When Ca$_{3}$GeAs (space group Pm-3m) is calculated with SevenNet-0 (machine-learned potential), the volume is 33.6 Å³ per atom.
We ran r2SCAN on vanadium titanium silicide (VTiSi) (space group F-43m) (remark: doubtful) and found that its volume is 18.2 Å³ per atom.